polar orthorhombic (Pca21) ZrO2 with Al on 12.5% of the cation sites and F on 6.25% of the anion sites, stress-free, one quasi-random Zr28Al4O60F4 cell, single domain, axis 1 the long one and 3 along the polarization as counted from fluorite by DFT (PBEsol) (remark: not checked against measurements; the polar phase is strongly distorted; a more distorted form of the stress-free polar phase is lower; uncertain, as one strain is very soft) -> piezoelectric constant d33 -5.5 pm/V, piezoelectric constant d31 -11.2 pm/V, piezoelectric constant d32 -2.1 pm/V, piezoelectric constant d15 -14.5 pm/V, piezoelectric constant d24 8.3 pm/V
polar orthorhombic (Pca21) HfO2 with Al on 6.25% of the cation sites and compensating vacancies on 1.56% of the O sites, stress-free, one quasi-random Hf30Al2O63 cell, single domain, axis 1 the long one and 3 along the polarization as counted from fluorite by r2SCAN+rVV10 (remark: not checked against measurements) -> piezoelectric constant d33 -2.3 pm/V, piezoelectric constant d31 -5.6 pm/V, piezoelectric constant d32 -1.8 pm/V, piezoelectric constant d15 -7.2 pm/V, piezoelectric constant d24 11.7 pm/V, piezoelectric constant d33,f of a clamped film (along c) -4.12 pm/V
wurtzite-type AlN with magnesium substituted on 4.17% and vanadium on 2.08% of the cation sites, fully relaxed, single Al45Mg2VN48 SQS, single domain by r2SCAN meta-GGA (remark: the same calculation in r2SCAN+rVV10 missed its lab check) -> piezoelectric constant d33 5.5 pm/V, piezoelectric constant d31 -2.2 pm/V, piezoelectric constant d15 -2.4 pm/V, piezoelectric constant d33,f of a clamped film (along c) 4.19 pm/V
Dy-substituted polar orthorhombic Hf0.5Zr0.5O2 with Dy on 6.25% of cation sites and 1.56% of the O sites vacant to compensate it, zero external stress, one Hf15Zr15Dy2O63 SQS supercell, one domain, index 1 for the long axis and 3 for the polar axis, pointing along P relative to fluorite by DFT-LDA (remark: not checked against measurements) -> piezoelectric constant d33 -3.1 pm/V, piezoelectric constant d31 -0.1 pm/V, piezoelectric constant d32 -2.7 pm/V, piezoelectric constant d15 -1.2 pm/V, piezoelectric constant d24 8.5 pm/V, piezoelectric constant d33,f of a clamped film (along c) -4.14 pm/V
polar o-Hf0.5Zr0.5O2 co-doped on the cation sublattice with Lu (12.5%) and Ta (12.5%), zero external stress, one Hf12Zr12Lu4Ta4O64 SQS supercell, one domain, index 1 for the long axis and 3 for the polar axis, pointing along P relative to fluorite by DFT (PBEsol) (remark: not checked against measurements) -> piezoelectric constant d33 -2.2 pm/V, piezoelectric constant d31 -3.4 pm/V, piezoelectric constant d32 -2.1 pm/V, piezoelectric constant d15 -3.2 pm/V, piezoelectric constant d24 8.8 pm/V, piezoelectric constant d33,f of a clamped film (along c) -3.97 pm/V
wurtzite GaN with Zn on 4.17% of the cation sites and Hf on 4.17% of the cation sites, stress-free, one quasi-random Ga44Zn2Hf2N48 cell, single domain by HSE06 hybrid DFT (remark: the same calculation in r2SCAN+rVV10 missed its lab check) -> piezoelectric constant d33 3.2 pm/V, piezoelectric constant d31 -1.6 pm/V, piezoelectric constant d15 -3.0 pm/V, piezoelectric constant d33,f of a clamped film (along c) 2.36 pm/V
wurtzite-type AlN with magnesium substituted on 8.33% and vanadium on 4.17% of the cation sites, fully relaxed, single Al42Mg4V2N48 SQS, single domain by r2SCAN+rVV10 (remark: this method missed its lab check) -> piezoelectric constant d33 6.2 pm/V, piezoelectric constant d31 -2.5 pm/V, piezoelectric constant d15 -2.5 pm/V, piezoelectric constant d33,f of a clamped film (along c) 4.61 pm/V
Er-substituted polar orthorhombic ZrO2 with Er on 12.5% of cation sites and 3.12% of the O sites vacant to compensate it, zero external stress, one Zr28Er4O62 SQS supercell, one domain, index 1 for the long axis and 3 for the polar axis, pointing along P relative to fluorite by HSE06 hybrid DFT (remark: not checked against measurements; a more distorted form of the stress-free polar phase is lower) -> piezoelectric constant d33 -0.9 pm/V, piezoelectric constant d31 -1.2 pm/V, piezoelectric constant d32 -2.4 pm/V, piezoelectric constant d15 -0.8 pm/V, piezoelectric constant d24 9.3 pm/V, piezoelectric constant d33,f of a clamped film (along c) -2.00 pm/V
polar o-ZrO2 co-doped on the cation sublattice with In (12.5%) and Nb (12.5%), zero external stress, one Zr24In4Nb4O64 SQS supercell, one domain, index 1 for the long axis and 3 for the polar axis, pointing along P relative to fluorite by r2SCAN meta-GGA (remark: not checked against measurements) -> piezoelectric constant d33 -2.4 pm/V, piezoelectric constant d31 -11.3 pm/V, piezoelectric constant d32 -2.5 pm/V, piezoelectric constant d15 -7.0 pm/V, piezoelectric constant d24 8.9 pm/V, piezoelectric constant d33,f of a clamped film (along c) -5.38 pm/V
wurtzite-type Al0.75Sc0.25N with calcium substituted on 8.33% and hafnium on 8.33% of the cation sites, fully relaxed, single Al28Sc12Hf4Ca4N48 SQS, single domain by r2SCAN meta-GGA (remark: the same calculation in r2SCAN+rVV10 missed its lab check) -> piezoelectric constant d33 25.5 pm/V, piezoelectric constant d31 -9.4 pm/V, piezoelectric constant d15 -2.7 pm/V, piezoelectric constant d33,f of a clamped film (along c) 13.07 pm/V
wurtzite-type GaN with zinc substituted on 12.5% and silicon on 12.5% of the cation sites, fully relaxed, single Ga36Zn6Si6N48 SQS, single domain by DFT-LDA (remark: the same calculation in r2SCAN+rVV10 missed its lab check) -> piezoelectric constant d33 2.7 pm/V, piezoelectric constant d31 -1.5 pm/V, piezoelectric constant d15 -3.4 pm/V, piezoelectric constant d33,f of a clamped film (along c) 1.96 pm/V
polar orthorhombic (Pca21) Hf0.5Zr0.5O2 with Ge on 3.12% of the cation sites and uncompensated vacancies on 3.12% of the O sites, stress-free, one quasi-random Zr16Hf15GeO62 cell, single domain, axis 1 the long one and 3 along the polarization as counted from fluorite by DFT (PBEsol) (remark: not checked against measurements) -> piezoelectric constant d33 -2.5 pm/V, piezoelectric constant d31 -2.3 pm/V, piezoelectric constant d32 -3.3 pm/V, piezoelectric constant d15 -2.8 pm/V, piezoelectric constant d24 8.8 pm/V, piezoelectric constant d33,f of a clamped film (along c) -4.36 pm/V